According to PBE0-D3(BJ)//ωB97X-D3(BJ), the gas-phase Mo(CO)5···SiF(OH)(OSiH3)2 prereaction complex leading to MoH(OSiF(OSiH3)2)(CO)5 (singlet; second reactant: a molecular model of a silanol beside a fluoride; surface modeled: silica) (remark: not checked against measurements) has an enthalpy at 298 K relative to the separated reactants of -85.7 kJ/mol.
At the ωB97M-V//ωB97X-D3(BJ) level, an intermediate in the gas-phase exchange of ligands between WOF4 and AlCl3 to give WOClF3 and AlCl2F (spin singlet, original and newly formed bonds coexisting) (remark: not checked against measurements) shows an enthalpy at 298 K relative to the separated reactants of -105.8 kJ/mol.
According to PBE0-D3(BJ)//ωB97X-D3(BJ), an intermediate of the gas-phase ligand exchange Ni(CH2CHCH2)Cp + AlCl3 → Ni(CH2CHCH2)Cl + AlCpCl2 (spin singlet, original and newly formed bonds coexisting) (remark: not checked against measurements; spin-contaminated) has an enthalpy at 298 K relative to the separated reactants of -82.3 kJ/mol.
According to PBE0-D3(BJ)//ωB97X-D3(BJ), the encounter complex for gas-phase conversion of MoF6 and AlI3 into MoF5I and AlFI2 by ligand exchange (singlet spin state) (remark: not checked against measurements) has an enthalpy at 298 K relative to the separated reactants of -35.9 kJ/mol.
At the r2SCAN-D4//ωB97X-D3(BJ) level, an intermediate of the gas-phase ligand exchange ScCp3 + Al(CH3)3 → Sc(CH3)Cp2 + Al(CH3)2Cp (spin singlet, original and newly formed bonds coexisting) (remark: not checked against measurements) shows an enthalpy at 298 K relative to the separated reactants of -45.7 kJ/mol.
According to ωB97M-V//ωB97X-D3(BJ), the reactant complex (RC) for the addition reaction MoOCl4 + N2H4 → Mo(NH2NH)(OH)Cl4 in the gas phase (singlet spin state) (remark: not checked against measurements) has an enthalpy at 298 K relative to the separated reactants of -92.3 kJ/mol.
According to ωB97M-V//ωB97X-D3(BJ), the pre-reactive complex of the abstraction AlCl3 + SiCl3 → AlCl2 + SiCl4 in the gas phase (total electron spin 1/2) (remark: not checked against measurements) has an enthalpy at 298 K relative to the separated reactants of -40.4 kJ/mol.
At the r2SCAN-D4//ωB97X-D3(BJ) level, the entrance-channel complex of the gas-phase RhH(CO)4 + H → Rh(CO)4 + H2 abstraction (total electron spin 1/2) (remark: not checked against measurements) shows an enthalpy at 298 K relative to the separated reactants of 0.1 kJ/mol.